Computed values

Within GGA-PBEsol, Ti5Mo (space group P-1) is found to have an E_f of -0.03 eV atom⁻¹.